Computed values

## tantalum carbide, film with its surfaces parallel to the (110) planes, ~8 Å thick
PBEsol results
remark: doubtful
DOS within ~0.2 eV of E_F: 0.434 states/eV per atom

## TiCu, (100) film, about 8 Å thick, with Al for the outermost Cu
vdW-DF-cx results
DOS within ~0.2 eV of E_F: 0.900 states/eV per atom

## yttrium nickel borocarbide(100) surface (I4/mmm), 5.3 Å slab
PBEsol results
DOS within ~0.2 eV of E_F: 0.504 states/eV per atom

## PtCoGeSi(100) surface (P21), 14.4 Å slab
MS2 results
DOS within ~0.2 eV of E_F: 0.512 states/eV per atom

## Al3Ag(010) surface (C2/m), 7.4 Å slab
PBE+D3(BJ) results
DOS within ~0.2 eV of E_F: 0.418 states/eV per atom

## hcp ruthenium(0001) surface, 4.2 Å slab
r²SCAN results
DOS within ~0.2 eV of E_F: 1.258 states/eV per atom

## gallium antimonide(100) surface (I-4m2), 13.6 Å slab
PBEsol results
DOS within ~0.2 eV of E_F: 0.447 states/eV per atom

## Sn3CuO4 (I4mm), atomically thin sheet, 1L
rev-vdW-DF2 results
DOS within ~0.2 eV of E_F: 0.213 states/eV per atom
spin polarization P close to the Fermi level: 15.56 %
largest on-site spin moment: 0.276 μB

## TiNb2C3(010) surface (Immm), 6.7 Å slab
PBE results
DOS within ~0.2 eV of E_F: 0.257 states/eV per atom

## CuSr2O4(001) surface (I4/mmm), 18.1 Å slab
PBE results
remark: doubtful
DOS within ~0.2 eV of E_F: 0.332 states/eV per atom

## GaZn2Ni3(110) surface (P4/mmm), 5.9 Å slab
r²SCAN results
DOS within ~0.2 eV of E_F: 0.548 states/eV per atom

## aluminum(001) surface (Fm-3m), 4.0 Å slab
PBE results
DOS within ~0.2 eV of E_F: 0.544 states/eV per atom

## B2CTe (P3m1), atomically thin sheet, 2L
PBE+rVV10L results
remark: doubtful: differences from other cells or methods may come from unequal k-meshes, smearings or other settings
DOS within ~0.2 eV of E_F: 0.267 states/eV per atom

## K2NiF4-type VSr2O4(001) surface, 6.4 Å slab
PBE results
DOS within ~0.2 eV of E_F: 0.408 states/eV per atom
spin polarization P close to the Fermi level: 84.40 %
largest on-site spin moment: 0.570 μB

## La2PI2 (P-3m1), atomically thin sheet, 3L
PBE+D3(BJ) results
DOS within ~0.2 eV of E_F: 0.366 states/eV per atom

## ReSTe (P63mc), atomically thin sheet, 2L
LDA (VWN) results
DOS within ~0.2 eV of E_F: 0.794 states/eV per atom

## theta-Al2Cu (I4/mcm)
r2SCAN+rVV10 results
DOS within ~0.2 eV of E_F: 0.317 states/eV per atom

## MnP-type chromium phosphide (Pnma)
PBE results
DOS within ~0.2 eV of E_F: 0.827 states/eV per atom

## PbSn2Si (P21/m)
LDA results
DOS within ~0.2 eV of E_F: 0.091 states/eV per atom

## TiNbN2 (P-6m2), (11-20) surface, 5.8 Å film
PBE results
DOS within ~0.2 eV of E_F: 0.627 states/eV per atom

## vanadium disulfide (P-3m1), atomically thin sheet, 3L
LDA results
DOS within ~0.2 eV of E_F: 0.677 states/eV per atom

## ordered W0.5Mo0.5, film with its surfaces parallel to the (001) planes, ~13 Å thick ({110} of the parent cubic lattice)
WC results
remark: doubtful: the average over energy may be far from the value at the Fermi level itself, and can even change the other way
DOS within ~0.2 eV of E_F: 0.670 states/eV per atom

## tantalum ditelluride (R-3m)
PBE results
DOS within ~0.2 eV of E_F: 0.625 states/eV per atom
average Fermi velocity: 5.129 10⁵ m/s

## PtRuRe2Si2(100) surface (Pmn21), 5.9 Å slab
PBE results
DOS within ~0.2 eV of E_F: 0.638 states/eV per atom